Simulation summary

According to PBE+SOC, hexagonal ZnY₆Ag (No. 187) (cell parameters taken from MgY₆Ag) has an average DOS within approximately ±0.2 eV of the Fermi level of 1.314 states/eV per atom.